Simulation summary

We ran r²SCAN on Zr<sub>4</sub>GeSb<sub>7</sub> (Pm) (remark: metallic, and in good metals electrons carry most of the heat) and found that its K/μ is 1.54, its longitudinal sound velocity is 4.79 km/s, its transverse speed of sound is 2.82 km/s, its Debye-averaged speed of sound is 3.13 km/s, its T<sub>Debye</sub> is 325 K and its κ<sub>L</sub>,min is 0.71 W/mK.

When CaAl<sub>2</sub>SiO<sub>4</sub>(OH)<sub>4</sub> (I4<sub>1</sub>/a) is calculated with r²SCAN, the K/μ is 1.59, the longitudinal sound velocity is 7.97 km/s, the transverse speed of sound is 4.66 km/s, the Debye-averaged speed of sound is 5.17 km/s, the T<sub>Debye</sub> is 744 K and the κ<sub>L</sub>,min is 2.2 W/mK.